Calculated properties

- 3C-SiC in F-43m, P on Si's site next to a vacancy of C, 3C polytype, charge 0, spin 1/2, about Cs symmetry: r2SCAN on HSE06 geometries net spin magnetization summed over all C sites 0.27 electrons, net spin magnetization summed over all P sites 0.01 electrons, net spin magnetization summed over all Si sites 0.71 electrons